| crystal | symmetry | theory | result |
|---|---|---|---|
| MnPd2Te2 | Ibam | DFT (r2SCAN) | occupation n_5p per Te atom 4.3; Te 5p-band center vs. E_F (occupied states) -3.81 eV |
| Sc8TiGa2 | C2/m | DFT (r2SCAN) | occupation n_3d per Sc atom 1.8; Sc 3d-band center vs. E_F (occupied states) -1.04 eV; occupation n_3d per Ti atom 2.9; Ti 3d-band center vs. E_F (occupied states) -0.87 eV; occupation n_4s per Ga atom 1.3; Ga 4s-band center vs. E_F (occupied states) -6.37 eV |